| formula | space group | system | measured | method | remark | result |
|---|---|---|---|---|---|---|
| 2H-TaSe2 | P63/mmc | -0.8% uniaxial strain along [1-100] | unstrained TaSe2 (2H, P63/mmc): a = 3.43, c = 12.71 Å, density = 8.669 g/cm³ | r²SCAN+D3(BJ) | - | a 3.429 Å; c lattice constant 12.98 Å; D$_{calc}$ 8.467 g/cm³; average nearest-neighbor distance 2.584 Å; distance from selenium to the closest atom in its first coordination shell 2.584 Å; maximum first-shell bond length around selenium 2.592 Å |
| Mg$_{3}$Hf$_{2}$Ru | #123 | - | - | DFT (PBEsol) | without LO-TO splitting | ω$_{max}$(Γ) 250 cm^-1 |